First-principles data

crystal, symmetry, functional, net spin moment [μ_B/atom]
RbFeW2O8, P-3m1, r2SCAN, 0.00